crystal	space group	system	method	remark	result
Mo<sub>2</sub>WTa<sub>2</sub>Si<sub>3</sub>	C2/c	V<sub>Si</sub><sup>0</sup> defect (next to 4 Mo, 2 Si and 4 Ta), 32-atom cell, from the pure elements	PET-MAD-S 1.6 (machine-learned potential)	-	defect formation enthalpy ΔH<sub>f</sub> 2.47 eV
Sc<sub>3</sub>As<sub>2</sub>S	P-3m1	(10-10) facet, 13.1 Å film	DFT-HSE06	doubtful: it includes the strain energy of another functional's geometry	E<sub>surf</sub> 1.93 J/m²
La2PtZn3Ga4	P-4m2	neutral Zn vacancy (5-fold site), 40-atom cell	DFT-r2SCAN	-	electronic density of states near the Fermi level (within about 0.4 eV) 0.454 states/eV per atom
In3AlP3As	Amm2	-	DFT-r2SCAN	-	volume 24.9 A^3/atom
Ga<sub>3</sub>Co<sub>4</sub>Hf<sub>2</sub>	C2/m	-	DFT-PBEsol	-	lattice parameter a 7.343 Å; cell length b 4.292 Å; c lattice constant 7.866 Å; crystal density 10.88 g/cm3; average nearest-neighbour interatomic distance 2.444 Å; ∠(a, c) of the conventional cell 99.18 degrees
Ti<sub>2</sub>SiAsTe<sub>2</sub>	-	V<sub>Te</sub><sup>0</sup> defect in a sheet, 24-atom cell, from the pure elements	DFT-r2SCAN	-	defect formation enthalpy ΔH<sub>f</sub> 2.48 eV
TaPd9Ga2	P4/mmm	neutral Ga-on-Ta antisite, 48-atom cell, from the pure elements	DFT-r2SCAN	-	defect formation enthalpy ΔH<sub>f</sub> 0.42 eV
Zn<sub>2</sub>MgCaSe<sub>4</sub>	Amm2	-	DFT-r2SCAN	-	enthalpy of formation -1.21 eV/atom
Mg2Hg3Zn2Te7	P1	-	DFT-HSE06	-	calculated maximum gap around the Fermi energy 1.274 eV; calculated gap between the highest occupied and lowest unoccupied levels 1.274 eV
Mo4Rh5Zn	P4/mmm	(101) surface, 5.4 Å film	DFT-r2SCAN	-	electronic density of states near the Fermi level (within about 0.2 eV) 0.863 states/eV per atom
cuprous oxide	P4<sub>3</sub>2<sub>1</sub>2	(101) facet, 7.0 Å film	DFT-HSE06	doubtful: it includes the strain energy of another functional's geometry	E<sub>surf</sub> 0.42 J/m²
Zr<sub>4</sub>C<sub>3</sub>O	Cmmm	-	BEEF-vdW	-	electronic density of states near the Fermi level (within about 0.4 eV) 0.268 states/eV per atom; shear modulus (VRH average) 152.6 GPa; aggregate Young's modulus Y (VRH) 370.1 GPa; Poisson's ratio (Hill) 0.212; longitudinal wave speed c<sub>L</sub> in a polycrystal 7.898 km s⁻¹; polycrystalline transverse sound velocity 4.772 km s⁻¹
MgAu6Zn5	Immm	(001) surface, 6.6 Å film	r2SCAN+SOC	-	E<sub>vac</sub> − E<sub>F</sub> 4.68 eV
GaPtZr<sub>4</sub>	I422	-	r2SCAN+SOC	-	electronic density of states near the Fermi level (within about 0.2 eV) 0.918 states/eV per atom
SnAg<sub>2</sub>Se<sub>3</sub>	Cmc2<sub>1</sub>	(010) facet, 3.7 Å film	HSEsol	-	calculated smallest direct gap 1.839 eV
cesium nickel bromide	P6<sub>3</sub>/mmc	(11-20) facet, 11.1 Å film	r2SCAN+rVV10	doubtful: it includes the strain energy of another functional's geometry	E<sub>surf</sub> 0.25 J/m²